First-principles data

PBE+D3 gives the indium gallium aluminum arsenide In2GaAlAs4 in Pmm2 a CBM effective mass of 0.04 m_e.
PBE+D3(BJ) gives Br3Cl3Cs2Pb2 in R-3m (superlattice period 1 + 1) a CBM effective mass of 0.23 m_e.
GGA-PBE gives AlAsGaSb in Cm (superlattice period 2 + 2) (remark: doubtful) a CBM effective mass of 0.08 m_e.
GGA-PBE predicts that the scandium indium gallium oxide ScInGa2O6 in P-6m2 (superlattice period 2 + 2) has a CBM effective mass of 0.34 m_e.
PBE+D3 gives AlBrInP in Pm (superlattice period 2 + 2) a CBM effective mass of 0.35 m_e.
r2SCAN meta-GGA gives In2MgN6Si2Zn in P1 (superlattice period 1 + 1) a CBM effective mass of 0.27 m_e.
AM05 predicts that Al2AsGa2P3 in Amm2 (superlattice period 1 + 1) has a CBM effective mass of 0.30 m_e.
GGA-PBE gives Pb3CdSe2S2 in R3m (2 + 2 superlattice) a CBM effective mass of 0.14 m_e.